Computed values

Task: estimate the rev-vdW-DF2 result for Hf4ZrS10 (C2/m).
Answer: formation energy -1.73 eV per atom

Task: estimate the DFT (LDA) result for CoNi4Al3 (Cmmm, No. 65).
Answer: density of states within about 0.4 eV of the Fermi level 0.692 states/eV per atom